Simulation summary

r2SCAN+rVV10 predicts that the reaction O-GeMe3* + H → O-GeMe2* + CH4 (ligand's removal by a hydrogen atom; following O-H* + GeMe4 → O-GeMe3* + CH4; the grafted Ge is bonded to one O of the surface) on (101) face of α-cristobalite (SiO₂) bearing 4.9 single silanols (≡Si–OH) per square nanometre (in-plane supercell area of 1.63 nm²) has a H-C distance at the transition state (a bond that the reaction forms) of 1.50 Å, a Ge-C distance at the transition state (a bond that the reaction breaks) of 2.21 Å and a lower bound on the transition state's imaginary frequency of 996 cm-1.
rev-vdW-DF2//r2SCAN+rVV10 gives the reaction CCTBA → CO* + C11H10Co2O5* (dissociative adsorption) on bare m-HfO₂(1̄11) (A = 1.31 nm² per surface cell) (remark: not checked against measurements) a reaction energy (from the separated reactants to the product) of 0.32 eV and a reaction energy (from the separated reactants to the product, at the best site found) of -0.72 eV.